Simulation summary

PBEsol predicts that Na₂PF [P3] (-1.5% [0001] uniaxial strain) has an a-axis length of 6.591 Å, a c-axis length of 5.933 Å, a crystal density of 2.142 g/cm^3, a mean NN distance of 2.183 Å, a shortest bond length from P to its first coordination sphere of 1.897 Å and a largest P–ligand distance in the first coordination shell of 2.078 Å.
MACE-MPA-0 (machine-learned potential) predicts that Ba₃HfZr₂O₉ (barium hafnium zirconium oxide) [Cmmm] (remark: without LO-TO splitting) has an ω_max(Γ) of 739 cm-1.
r2SCAN predicts that TiCo2Ni [P4/mmm] (+1.6% biaxial strain in the (100) plane) (remark: doubtful) has a N(E) within ~0.2 eV of EF of 0.571 states/eV per atom, a mean Fermi velocity ⟨vF⟩ of 2.983 10⁵ m/s, a spin polarization ratio near the Fermi energy of -86.65 % and a highest spin moment of any atom of 1.310 Bohr magnetons.
r2SCAN gives CaHgOS [P63mc] (+0.8% biaxial strain in the (0001) plane) a cell volume per atom of 20.0 Å³/atom.